DFT results

CH<sub>2</sub>CCCHCHCHCO(a) → CH<sub>2</sub>CCCHCHCHC(a) + O(a) on the Rh(211) facet was studied in harmonic transition-state theory on rev-vdW-DF2 (remark: this method missed its lab check on barriers), where its 200 °C forward rate constant, log10(k/s⁻¹) equals 3.7, its 300 °C forward rate constant, log10(k/s⁻¹) equals 5.2, its 400 °C forward rate constant, log10(k/s⁻¹) equals 6.3 and its lg(k<sub>rev</sub>/s⁻¹) at 300 °C, site-normalised, unit coverages equals 1.2. Within harmonic transition-state theory on optB88-vdW//rev-vdW-DF2, the splitting of adsorbed CH<sub>3</sub>NH into adsorbed CH<sub>3</sub>N and one hydrogen adatom on the silicon-terminated (10-11) plane of hexagonal MoSi<sub>2</sub> (remark: the same calculation in rev-vdW-DF2 missed its lab check on barriers) is found to have a 200 °C forward rate constant, log10(k/s⁻¹) of 2.4, a 300 °C forward rate constant, log10(k/s⁻¹) of 4.3, a 400 °C forward rate constant, log10(k/s⁻¹) of 5.7 and a lg(k<sub>rev</sub>/s⁻¹) at 300 °C, site-normalised, unit coverages of 3.4. CH<sub>3</sub>CH(CH<sub>3</sub>)NC(CH<sub>3</sub>)NC(CH<sub>3</sub>)CH<sub>3</sub>* → CH<sub>3</sub>CH(CH<sub>3</sub>)NC(CH<sub>3</sub>)NC(CH<sub>2</sub>)CH<sub>3</sub>* + H* on Al/Ni-terminated NiAl(110) was studied in harmonic transition-state theory on r2SCAN+rVV10//rev-vdW-DF2 (remark: the same calculation in rev-vdW-DF2 missed its lab check on barriers), where its 200 °C forward rate constant, log10(k/s⁻¹) equals 6.9, its 300 °C forward rate constant, log10(k/s⁻¹) equals 7.9, its 400 °C forward rate constant, log10(k/s⁻¹) equals 8.7, its lg(k<sub>rev</sub>/s⁻¹) at 300 °C, site-normalised, unit coverages equals 4.0 and its base-10 logarithm of the reactive sticking coefficient at 300 °C equals 0.0. SiH<sub>2</sub>I(a) → SiH<sub>2</sub>(a) + I(a) on the Mo(110) facet was studied in harmonic transition-state theory on rev-vdW-DF2 (remark: this method missed its lab check on barriers; the saddle is mainly another motion than the bond's breaking), where its 200 °C forward rate constant, log10(k/s⁻¹) equals 8.9, its 300 °C forward rate constant, log10(k/s⁻¹) equals 9.4, its 400 °C forward rate constant, log10(k/s⁻¹) equals 9.8 and its lg(k<sub>rev</sub>/s⁻¹) at 300 °C, site-normalised, unit coverages equals -4.1. Within harmonic transition-state theory on RPBE//rev-vdW-DF2, the reaction MoOCl4* + SiH3* → MoOCl3* + SiH3Cl* on Si-terminated Mo3Si(110) (remark: further bonds break past the saddle) is found to have a log10 of the forward reaction rate per site in s⁻¹ at unit coverages and 200 °C of 6.2, a log10 of the forward reaction rate per site in s⁻¹ at unit coverages and 300 °C of 7.4, a log10 of the forward reaction rate per site in s⁻¹ at unit coverages and 400 °C of 8.3 and a lg(k<sub>rev</sub>/s⁻¹) at 300 °C, site-normalised, unit coverages of 4.0. Within harmonic transition-state theory on r2SCAN+rVV10//rev-vdW-DF2, the reaction Hf(NH3)* → Hf(NH2)* + H* on Hf/N-terminated HfN(100) (remark: the same calculation in rev-vdW-DF2 missed its lab check on barriers; the program warned about an electronic state; the barrier may be too low, as DFT didn't follow the whole path) is found to have a 200 °C forward rate constant, log10(k/s⁻¹) of 10.3, a 300 °C forward rate constant, log10(k/s⁻¹) of 10.6, a 400 °C forward rate constant, log10(k/s⁻¹) of 10.9 and a lg(k<sub>rev</sub>/s⁻¹) at 300 °C, site-normalised, unit coverages of -3.9. Mo(HF)NF<sub>3</sub>* → MoNF<sub>3</sub>* + HF* on the Mo/N-terminated β-Mo<sub>2</sub>N(001) surface was studied in harmonic transition-state theory on r2SCAN+rVV10//rev-vdW-DF2 (remark: the same calculation in rev-vdW-DF2 missed its lab check on barriers), where its 200 °C forward rate constant, log10(k/s⁻¹) equals 9.7, its 300 °C forward rate constant, log10(k/s⁻¹) equals 10.3 and its 400 °C forward rate constant, log10(k/s⁻¹) equals 10.7. the reaction TiF4* + AlCl2* → AlCl2F* + TiF3* on Al-terminated Al3Ti(110) was studied in harmonic transition-state theory on r2SCAN+rVV10//rev-vdW-DF2 (remark: the same calculation in rev-vdW-DF2 missed its lab check on barriers), where its log10 of the forward reaction rate per site in s⁻¹ at unit coverages and 200 °C equals 6.3, its log10 of the forward reaction rate per site in s⁻¹ at unit coverages and 300 °C equals 7.4 and its log10 of the forward reaction rate per site in s⁻¹ at unit coverages and 400 °C equals 8.2. Within harmonic transition-state theory on rev-vdW-DF2, the reaction CNH2* → NH2* + C* on Si-terminated TiSi(210) (axes b < c < a) (remark: this method missed its lab check on barriers) is found to have a 200 °C forward rate constant, log10(k/s⁻¹) of -4.0, a 300 °C forward rate constant, log10(k/s⁻¹) of -0.9 and a 400 °C forward rate constant, log10(k/s⁻¹) of 1.3. Within harmonic transition-state theory on optB88-vdW//rev-vdW-DF2, the reaction CCHCHCHCHCC* + O* → CCHCHCCHCC* + OH* on Ru(10-15) (remark: the same calculation in rev-vdW-DF2 missed its lab check on barriers; the barrier may be far too high, as the path may not begin at the reactant's lowest pose) is found to have a log10 of the forward reaction rate per site in s⁻¹ at unit coverages and 200 °C of -2.3, a log10 of the forward reaction rate per site in s⁻¹ at unit coverages and 300 °C of 0.5, a log10 of the forward reaction rate per site in s⁻¹ at unit coverages and 400 °C of 2.5 and a lg(k<sub>rev</sub>/s⁻¹) at 300 °C, site-normalised, unit coverages of 0.2. the reaction Ni(tmeda)Cl2* + SiI3* → Ni(tmeda)Cl* + SiClI3* on Si-terminated NiSi2(111) (tmeda: tetramethylethylenediamine) was studied in harmonic transition-state theory on rev-vdW-DF2 (remark: this method missed its lab check on barriers; the path may rise further; only an estimate, as no saddle converged), where its log10 of the forward reaction rate per site in s⁻¹ at unit coverages and 200 °C equals 3.7, its log10 of the forward reaction rate per site in s⁻¹ at unit coverages and 300 °C equals 5.1, its log10 of the forward reaction rate per site in s⁻¹ at unit coverages and 400 °C equals 6.2 and its lg(k<sub>rev</sub>/s⁻¹) at 300 °C, site-normalised, unit coverages equals 1.1. hydrogen transfer from CH<sub>3</sub>CH<sub>2</sub>CH<sub>2</sub>* to the Sc/Si-terminated ScSi(010) surface (c < a < b axis convention) to give CH<sub>3</sub>CH<sub>2</sub>CH* and H* was studied in harmonic transition-state theory on RPBE//rev-vdW-DF2 (remark: the program warned about an electronic state), where its 200 °C forward rate constant, log10(k/s⁻¹) equals -3.3, its 300 °C forward rate constant, log10(k/s⁻¹) equals -0.4, its 400 °C forward rate constant, log10(k/s⁻¹) equals 1.7 and its lg(k<sub>rev</sub>/s⁻¹) at 300 °C, site-normalised, unit coverages equals 7.3. Within harmonic transition-state theory on optB88-vdW//rev-vdW-DF2, CH<sub>3</sub>NH<sub>2</sub>* → CH<sub>2</sub>NH<sub>2</sub>* + H* on Al/Ir-terminated IrAl(110) (remark: the same calculation in rev-vdW-DF2 missed its lab check on barriers) is found to have a 200 °C forward rate constant, log10(k/s⁻¹) of 3.9, a 300 °C forward rate constant, log10(k/s⁻¹) of 5.4, a 400 °C forward rate constant, log10(k/s⁻¹) of 6.4, a lg(k<sub>rev</sub>/s⁻¹) at 300 °C, site-normalised, unit coverages of 2.9 and a base-10 logarithm of the reactive sticking coefficient at 300 °C of -2.6. the reaction Si(CH3)(OC(CF3)(CHC(CF3)(O)))* → SiOC(CF3)(CHC(CF3)(O))* + CH3* on Ir(111) was studied in harmonic transition-state theory on r2SCAN+rVV10//rev-vdW-DF2 (remark: the same calculation in rev-vdW-DF2 missed its lab check on barriers), where its 200 °C forward rate constant, log10(k/s⁻¹) equals -0.1, its 300 °C forward rate constant, log10(k/s⁻¹) equals 2.3, its 400 °C forward rate constant, log10(k/s⁻¹) equals 4.0 and its lg(k<sub>rev</sub>/s⁻¹) at 300 °C, site-normalised, unit coverages equals 7.7. WI<sub>3</sub>(a) → WI<sub>2</sub>(a) + I(a) on the W(110) facet was studied in harmonic transition-state theory on optB88-vdW//rev-vdW-DF2 (remark: the same calculation in rev-vdW-DF2 missed its lab check on barriers; a bond is so stretched that an adsorbate may be little more than its pieces), where its 200 °C forward rate constant, log10(k/s⁻¹) equals 9.9, its 300 °C forward rate constant, log10(k/s⁻¹) equals 10.3, its 400 °C forward rate constant, log10(k/s⁻¹) equals 10.6 and its lg(k<sub>rev</sub>/s⁻¹) at 300 °C, site-normalised, unit coverages equals 7.2. dissociation of adsorbed SiHCH3 into SiCH3* and H* on Si-terminated NbSi2(10-12) was studied in harmonic transition-state theory on rev-vdW-DF2 (remark: this method missed its lab check on barriers), where its 200 °C forward rate constant, log10(k/s⁻¹) equals 13.0, its 300 °C forward rate constant, log10(k/s⁻¹) equals 13.1, its 400 °C forward rate constant, log10(k/s⁻¹) equals 13.1 and its lg(k<sub>rev</sub>/s⁻¹) at 300 °C, site-normalised, unit coverages equals 9.7. the dissociation of adsorbed CH<sub>3</sub>NC(CH<sub>2</sub>)NCH<sub>3</sub> into adsorbed CH<sub>3</sub>NCNCH<sub>3</sub> and CH<sub>2</sub> on the Si-terminated CoSi<sub>2</sub>(111) surface was studied in harmonic transition-state theory on RPBE//rev-vdW-DF2 (remark: no saddle, as the path falls straight to the products), where its 200 °C forward rate constant, log10(k/s⁻¹) equals 4.6, its 300 °C forward rate constant, log10(k/s⁻¹) equals 6.4, its 400 °C forward rate constant, log10(k/s⁻¹) equals 7.6 and its lg(k<sub>rev</sub>/s⁻¹) at 300 °C, site-normalised, unit coverages equals 2.9. Within harmonic transition-state theory on r2SCAN+rVV10//rev-vdW-DF2, the reaction Co(CO)2* → Co(CO)* + CO* on Co/Si-terminated CoSi(100) precovered with 8.5 SiCl per nm² (simulation cell of 1.17 nm² in the surface plane) (remark: the same calculation in rev-vdW-DF2 missed its lab check on clean surfaces' barriers; the layer rearranges into a higher form than its reference, and a lower one may exist; the search may have missed a lower arrangement of the layer; only an estimate, as no saddle converged; the slab's lower magnetic state isn't used) is found to have a 200 °C forward rate constant, log10(k/s⁻¹) of 7.2, a 300 °C forward rate constant, log10(k/s⁻¹) of 8.2, a 400 °C forward rate constant, log10(k/s⁻¹) of 8.9 and a lg(k<sub>rev</sub>/s⁻¹) at 300 °C, site-normalised, unit coverages of -2.1. the reaction Rh(CH2CHCH2)* → Rh* + CH2CHCH2* on Si-terminated MnP-type RhSi(011) (axes b < a < c) was studied in harmonic transition-state theory on RPBE//rev-vdW-DF2 (remark: no saddle was found on the path), where its 200 °C forward rate constant, log10(k/s⁻¹) equals 0.3, its 300 °C forward rate constant, log10(k/s⁻¹) equals 2.5, its 400 °C forward rate constant, log10(k/s⁻¹) equals 4.1 and its lg(k<sub>rev</sub>/s⁻¹) at 300 °C, site-normalised, unit coverages equals 9.4. Within harmonic transition-state theory on optB88-vdW//rev-vdW-DF2, the elementary step *SiCl + *H → *HCl + *Si on the Ni-terminated (100) surface of δ-phase Ni<sub>2</sub>Si (b < a < c setting) (remark: the same calculation in rev-vdW-DF2 missed its lab check on barriers) is found to have a log10 of the forward reaction rate per site in s⁻¹ at unit coverages and 200 °C of -0.2, a log10 of the forward reaction rate per site in s⁻¹ at unit coverages and 300 °C of 2.1 and a log10 of the forward reaction rate per site in s⁻¹ at unit coverages and 400 °C of 3.7. the reaction AlH2Br* → AlHBr* + H* on Al/Sc-terminated Al3Sc(111) was studied in harmonic transition-state theory on optB88-vdW//rev-vdW-DF2 (remark: the same calculation in rev-vdW-DF2 missed its lab check on barriers), where its 200 °C forward rate constant, log10(k/s⁻¹) equals 12.9, its 300 °C forward rate constant, log10(k/s⁻¹) equals 12.9, its 400 °C forward rate constant, log10(k/s⁻¹) equals 12.9, its lg(k<sub>rev</sub>/s⁻¹) at 300 °C, site-normalised, unit coverages equals 9.2 and its base-10 logarithm of the reactive sticking coefficient at 300 °C equals 0.0. Within harmonic transition-state theory on rev-vdW-DF2, splitting of CH<sub>3</sub>C(O)<sub>2</sub>CHC(CH<sub>3</sub>)O* into co-products CH<sub>3</sub>C(CH)O* and CH<sub>3</sub>C(O)O* on the (111) face of nickel (remark: this method missed its lab check on barriers) is found to have a 200 °C forward rate constant, log10(k/s⁻¹) of 11.2, a 300 °C forward rate constant, log10(k/s⁻¹) of 11.6, a 400 °C forward rate constant, log10(k/s⁻¹) of 11.9 and a lg(k<sub>rev</sub>/s⁻¹) at 300 °C, site-normalised, unit coverages of -1.5. decomposition of adsorbed TiH(NH)F to adsorbed TiHF and adsorbed NH on N/Ti-terminated TiN(100) was studied in harmonic transition-state theory on rev-vdW-DF2 (remark: this method missed its lab check on barriers; the saddle has no imaginary mode on a rigid slab), where its 200 °C forward rate constant, log10(k/s⁻¹) equals -14.8, its 300 °C forward rate constant, log10(k/s⁻¹) equals -9.9, its 400 °C forward rate constant, log10(k/s⁻¹) equals -6.5 and its lg(k<sub>rev</sub>/s⁻¹) at 300 °C, site-normalised, unit coverages equals 8.6. CHCHCHO* + O* → CHCHCO* + OH* on Cu(111) was studied in harmonic transition-state theory on r2SCAN+rVV10//rev-vdW-DF2 (remark: the same calculation in rev-vdW-DF2 missed its lab check on barriers), where its log10 of the forward reaction rate per site in s⁻¹ at unit coverages and 200 °C equals 1.7, its log10 of the forward reaction rate per site in s⁻¹ at unit coverages and 300 °C equals 3.7, its log10 of the forward reaction rate per site in s⁻¹ at unit coverages and 400 °C equals 5.1 and its lg(k<sub>rev</sub>/s⁻¹) at 300 °C, site-normalised, unit coverages equals 2.0.